{"compound": "zinc-blende gallium antimonide", "space_group": "F-43m", "system": "C substituting for Sb (C_Sb), defect charge -1, concentration 1e20 cm⁻³, carrier-phonon scattering not included", "method": "HSE06 (partly with r²SCAN force constants) + T-matrix and Boltzmann transport", "remark": "the same calculation in r2SCAN missed its lab check on dopants that give free carriers; the defect's scattering is probably a little low", "κ_ph at 300 K for a 20 nm phonon-boundary scattering length [W/m·K]": 3.50, "κ_ph at 300 K for a 100 nm phonon-boundary scattering length [W/m·K]": 7.16, "κ_ph at 300 K for a 1000 nm phonon-boundary scattering length [W/m·K]": 15.0}
{"compound": "Pca2₁ ZrO2 with 6.25% Si on the cation sites", "system": "in-plane lattice fixed to the polar phase's (001) plane at -3% biaxial strain, most stable orientation of this phase, one Zr30Si2O64 special quasirandom structure", "method": "r²SCAN+rVV10", "Q_Bader(Si), mean [e]": 3.31, "Q_Bader(Zr), mean [e]": 2.69, "Q_Bader(O), mean [e]": -1.36}
{"compound": "amorphous SiO2 with 4.1 OH/nm²", "system": "reaction [C2F3O2]* + Ru(EtCp)2 → EtCp* + [C2F3O2]Ru(EtCp) (Ru(EtCp)2 = bis(ethylcyclopentadienyl)ruthenium) at a full inhibitor layer of CF3COOH (bound by CF3COOH + OH* → C2O2F3* + H2O; 3.4 per nm²), A = 1.45 nm², P = 10 Pa", "method": "transition-state theory on ωB97M-V//r²SCAN+rVV10", "remark": "not checked against measurements; crowded by its periodic images; from a constrained structure, not a true saddle; one patch of a glass that a learned potential made; the slab has a lower form; with estimated vibrations", "log10 of the net rate per site in s⁻¹ at 150 °C, for this reaction in the absence of competing ones": -37.7, "log10 of the net rate per site in s⁻¹ at 250 °C, for this reaction in the absence of competing ones": -31.1, "log10 of the net rate per site in s⁻¹ at 350 °C, for this reaction in the absence of competing ones": -26.6}
{"compound": "diamond cubic Si", "space_group": "Fd-3m", "system": "C on Si's site next to a vacancy of Si, net spin 0 μB at charge 0 and 1 μB at charge -1", "method": "hybrid DFT (HSE06)", "remark": "the spin is unsure; may be a broken-symmetry spin state", "mass-weighted structural difference ΔQ = (Σ m_i ΔR_i²)^½ between charge states 0 and -1 [amu^½ Å]": 0.90, "largest atomic displacement between the 0 and -1 charge states [Å]": 0.08}
{"compound": "amorphous InGaZnO4 with a low mass density of 4.75 g cm⁻³", "system": "O atom (bonded to 1 In, 1 Ga and 1 Zn; 3.13 Å from the defect) at an O vacancy (charge 0; the missing O was bonded to 1 In, 1 Ga and 1 Zn; nearest metals In at 1.6 Å, Ga at 1.7 Å, Zn at 1.8 Å, In at 3.7 Å and Zn at 4.0 Å)", "method": "HSE06 on r²SCAN geometries", "remark": "such values missed their lab check; a learned potential made the glass", "electric quadrupole coupling constant C_Q of the O-17 nucleus [MHz]": 4.96}
{"compound": "the Σ51 (551)[1-10] symmetric tilt grain boundary in bcc W", "method": "DFT (r2SCAN)", "remark": "not checked against measurements; may depend on the cell's size", "work of separation relative to the crystal's relaxed free surfaces [J/m2]": 5.10}
{"compound": "1.85 at.% Al-substituted Si (Fd-3m, impurity density 9.2×10²⁰ cm⁻³)", "system": "periodic neutral impurities, r2SCAN lattice of the undoped host, spin-orbit coupling neglected", "method": "HSE06 on r²SCAN geometries", "remark": "this method missed its lab check", "Drude effective mass for an equal density of holes in the rigid bands of the undoped host [m_0]": 0.376, "unscreened plasma energy of the undoped host in the rigid-band approximation at the same hole concentration [eV]": 1.84}
{"compound": "gallium arsenide (GaAs)", "space_group": "F-43m", "system": "under [100] uniaxial compressive stress", "method": "DFT (r2SCAN)", "stored elastic energy at 0.8% strain in compression [meV/atom]": 0.4, "stored elastic energy at 2% strain in compression [meV/atom]": 2.4, "stored elastic energy at 4% strain in compression [meV/atom]": 9.6, "stored elastic energy at 6% strain in compression [meV/atom]": 21.3, "stored elastic energy at 8% strain in compression [meV/atom]": 37.1, "stored elastic energy at 10% strain in compression [meV/atom]": 56.7}
{"compound": "a-Si3N4 surface bearing 4.3 NH2 groups and 4.3 NH groups per nm²", "system": "reaction N-H* + MoO2Cl2 → N-MoO2Cl* + HCl at a full inhibitor layer of 1,2-ethanedithiol (bound by ethanedithiol + NH2* → C2H5S2* + NH3; 3.4 per nm²), less one molecule per cell,, A = 1.16 nm², P = 10 Pa", "method": "transition-state theory on rev-vdW-DF2//r²SCAN+rVV10", "remark": "not checked against measurements; an unconfirmed saddle; its edge-sharing tetrahedra may be unusually reactive; one patch of a glass that a learned potential made; the reference layer relaxed to a lower form; the slab has a lower form; with estimated vibrations", "log10 of the net rate per site in s⁻¹ at 250 °C, for this reaction in the absence of competing ones": -4.4, "log10 of the net rate per site in s⁻¹ at 400 °C, for this reaction in the absence of competing ones": -3.8, "log10 of the net rate per site in s⁻¹ at 550 °C, for this reaction in the absence of competing ones": -3.4}
{"compound": "hydrogen interstitial (H_i) in amorphous Ga2O3", "system": "charge +1, hydroxyl O bonded to Ga at 1.86 and 1.95 Å, next O at 2.25 Å from H", "method": "DFT (r2SCAN)", "remark": "a learned potential made the glass; this method's wavenumbers just missed their lab check", "harmonic O–H stretch wavenumber [cm^-1]": 3676, "interatomic distance of the O–H bond [Å]": 0.970, "Bader charge on H [e]": 0.60}
{"compound": "reaction MoH2Cp2* + H* → MoH2(Cp)* + CpH* on Mo(321)", "method": "RPBE//rev-vdW-DF2", "remark": "this method puts whole depositions too far uphill", "ΔE_rxn (species adsorbed separately) [eV]": -0.39}
{"compound": "180° ferroelectric domain wall parallel to (010) in the polar orthorhombic (Pca2_1) phase of ZrO2", "system": "with the tetragonal pattern kept and the polar layers in register", "method": "LDA on r²SCAN+rVV10 geometries", "remark": "not checked against measurements", "areal energy density of the domain wall [mJ/m²]": 310.8, "energy barrier for collective wall migration by one step (O remains in its cation tetrahedron) [mJ/m²]": 54.2}
{"compound": "the gas-phase protolysis Pt(MeCp)(CH3)3 + HCOOH → Pt(HCOO)(MeCp)(CH3)2 + CH4", "method": "transition-state theory with Eckart tunneling on ωB97M-V//ωB97X-D3(BJ)", "remark": "this method missed its lab check on rates", "log10 per-collision reaction probability (HPL, 100 °C)": -26.4, "log10 per-collision reaction probability (HPL, 200 °C)": -22.2, "log10 per-collision reaction probability (HPL, 300 °C)": -19.3, "log10 per-collision reaction probability (HPL, 400 °C)": -17.3}
{"compound": "Mo_3 cluster adsorbed on Cu(111)", "system": "lowest-energy structure found, unreacted with the surface", "method": "DFT (PBEsol)", "remark": "the same calculation in r2SCAN+rVV10 missed its lab check", "energy per atom to break the cluster up completely into isolated adatoms on the surface [eV]": 2.06, "energy to remove one atom from the cluster as an isolated adatom [eV]": 2.75, "energy per atom relative to the bulk metal [eV]": 2.19, "average energy per atom needed to remove all atoms of the cluster from the surface to vacuum as free atoms [eV]": 4.93}
{"compound": "cubic boron phosphide", "system": "H substituting for P (H_P)", "method": "r²SCAN with HSE06 band edges", "remark": "such peaks were too low in GaN", "emission peak energy for radiative electron capture in charge state +1 [eV]": 1.14}
{"compound": "ZrF4 (β polymorph), (100) surface", "system": "reaction Zr* + 4 F* + 2 H(Me2amd)(g) → Zr vacancy + ZrF2(Me2amd)2(g) + 2 HF(g) (Me2amd = N,N'-dimethylacetamidinate) at a top Zr atom (originally bonded to 6 F), periodic surface cell, 1.54 nm² in area", "method": "HSE06-D3(BJ)//r²SCAN+rVV10", "remark": "r2SCAN+rVV10 missed its lab check on which materials etch", "overall reaction energy per removed atom [eV]": 3.80}